First-principles data

Q: What does HSE06 hybrid DFT give for an N vacancy near the interface of a SiO2 layer on the polar faces of GaN (1.3-Å depth in GaN relative to interface 1, (0001) (Ga-polar) GaN face adjoining SiO2, bonded to 4 Ga atoms) (remark: one site in one model; shallow levels aren't counted; the defect moves or rebonds away from this site; includes a wider rearrangement of the stack)?
A: The stable charge with the Fermi level at the VBM of GaN is 3 e and the stable charge with the Fermi level at the CBM of GaN is -1 e.

Q: What does r2SCAN meta-GGA give for an N vacancy with added F near the interface of Al2O3 on GaN(0001) (in the GaN, 1.5 Å away from interface 1 with Al2O3, gallium face (0001)) (remark: one site in one model; shallow levels aren't counted)?
A: The stable charge with the Fermi level at the VBM of GaN is 2 e and the stable charge with the Fermi level at the CBM of GaN is 0.00 e.

Q: What does HISS give for an N vacancy in the interfacial region of pseudomorphic Al0.25Ga0.75N on GaN(0001) (6.0 Å into Al0.25Ga0.75N from interface 1, Ga-face GaN (0001) / Al0.25Ga0.75N, mixed 1 Al, 3 Ga coordination) (remark: one site in one model; shallow levels aren't counted)?
A: The stable charge with the Fermi level at the VBM of GaN is 3 e and the stable charge with the Fermi level at the CBM of GaN is -1 e.

Task: estimate the HSE06 hybrid DFT result for a Ga dangling bond back-bonded to three N atoms near the interface of Si3N4 on the polar faces of GaN (in the GaN, 0.6 Å away from interface 1 with Si3N4, gallium face (0001)) (remark: one site in one model; shallow levels aren't counted).
Answer: stable charge with the Fermi level at the VBM of GaN 1 e and stable charge with the Fermi level at the CBM of GaN -1 e